Formula  System  Method  Remark  Result
dissociative ionization of gaseous GaBr₃(C₂H₄) into GaBr₂(C₂H₄) + Br⁺ + 2 e⁻ by electron impact  -  CCSD(T)//ωB97X-D3(BJ)  not checked against measurements  thermochemical threshold energy at 0 K 15.19 eV
+2 charged peroxide defect (self-trapped holes) in amorphous InGaZnO₄  on atoms within a few Å of an O site at the top of the valence band, originally bonded to Ga at 1.79 Å, Zn at 1.90 Å, Zn at 2.05 Å, Fermi level at the conduction band minimum, against the perfect film  r2SCAN meta-GGA  a learned potential made the glass; not checked against measurements, and a related check on crystals missed; one site in one model; the holes would rather be in the valence band  formation energy (charge +2) 2.89 eV